Computed values

| Formula | Space group | Theory | Electron effective mass in the ab plane [m0] | Effective electron mass in the c direction [m0] |
|---|---|---|---|---|
| RbCsSeF6 | P3m1 | DFT-r2SCAN | 1.4 | 8.9 |